According to DFT (PBEsol), a neutral platinum vacancy (VPt) (site 1 of 7) in monoclinic Pt$_{11}$In$_5$ (P2/m) (32-atom cell) has a density of states within about 0.4 eV of the Fermi energy of 0.440 states/eV per atom.
According to r2SCAN+SOC, a neutral Sn vacancy (site 1 of 2) in Pd15AgSn4 (P4/mmm) (40-atom cell) has a density of states within about 0.4 eV of the Fermi energy of 0.649 states/eV per atom.